Computed values

formula, space group, case, method, net spin magnetic moment per cell [μ_B], maximum local spin moment [μ_B]
ordered Mg0.5Cd0.5S, R3m, "neutral vacancy on the cadmium sublattice (V_Cd) (site 1 of 2), 32-atom cell", r2SCAN, 2, 0.403